First-principles data

We ran PBEsol on NiFe₂Hf₃ (space group P4/mmm, #123) and found that its DOS near EF (about ±0.4 eV) is 0.784 states/eV per atom.
We ran N12 on substitutional Ti on the In site in AlGaInN₃ (space group P6₃mc, #186) (1 in 8) (remark: doubtful) and found that its net spin magnetic moment per cell is 0.125 Bohr magnetons and its largest atomic spin magnetic moment is 0.095 Bohr magnetons.